An atomically thin sheet of GeTe was studied in rev-vdW-DF2, where its calculated smallest direct gap equals 0.927 eV.